First-principles data

crystal; system; method; remark; Al 2p3/2 core-level binding energy (CLBE, from the surface's pre-adsorption vacuum level, aligned to one measured peak) [eV]
amorphous Al2O3 surface with F at an areal density of 7.2 atoms/nm²; "surface Al atom (bonded to F and 2 O, and to C of the adsorbate; 1.1 Å below the adsorbate-free surface's top heavy atom) beside reacted CF2 (split into CF (on Al and O) and F (on Al)), coverage 0.90 per nm²"; HSE06 ΔSCF on r2SCAN+rVV10 geometries; "its lab check passed, but had no case like this; one small patch, and a learned potential made the glass; the surface is metastable, as it has a lower form; its calibration, in a metal, may not carry over; other products may be lower"; 80.61